Q: What does HSE06 give for Ge on Zr's site next to Ge on Zr's site in monoclinic ZrO2 (P21/c) (charge +1, spin 1/2, about Ci symmetry, nucleus: Ge with 5 O at 1.82 to 1.96 Å, part of the defect, 1.85 Å from the atom with the most spin, mean of 2 alike) (remark: the isotropic part lacks core polarization)?
A: The isotropic ⁷³Ge hyperfine coupling a is 12.0 MHz and the axial ⁷³Ge hyperfine coupling b (A∥ = a + 2b) is 0.25 MHz.

Q: What does DLPNO-CCSD(T)/CBS//B3LYP-D4 plus ωB97M-V/SMD solvation give for SiF3–CH3 + HF (aqueous Si–C cleavage, low-k organosilicate cluster model) (3 additional explicit water molecules, 1 M etchant, associative mechanism) (remark: this method missed its lab check)?
A: The Gibbs energy of the product complex relative to the separated reactants (25 °C) is -77.7 kJ/mol.